At the DFT-HSE06 level, LaAg3Ca2 in P4/mmm shows a density of states within about 0.2 eV of the Fermi level of 0.628 states/eV per atom.